First-principles data

Compound  Space group  Method  Remark  CBM effective mass [m_e]
Li2HgCl3I  P1  LDA  -  0.44
AlAgSiS4  No. 82  TASK  -  0.66
BiHgSbF8  No. 8  AK13  -  1.84
Ba5Sb2P2  No. 9  PBEsol  doubtful  1.07
ordered Ga1.5Al1.5BP4  No. 160  PBEsol  -  0.31
AuNa2PO4  No. 121  AM05  -  0.46
ordered Cs0.5Rb2.5AuC4N4  No. 1  r²SCAN  doubtful: two programs disagree under PBEsol  2.33
InCsS2  No. 140  HSE06  -  0.31
Ba4SbCl5  No. 71  PBEsol  doubtful  0.43
ordered Ag2GeS2Te0.5Se0.5  No. 8  v2-sregTM  -  0.13
BaCsAs  No. 129  PBEsol  -  0.26
Pb3SnSTe2Se  No. 6  optB88-vdW  doubtful: the gap is so narrow that the bands may be inverted  0.48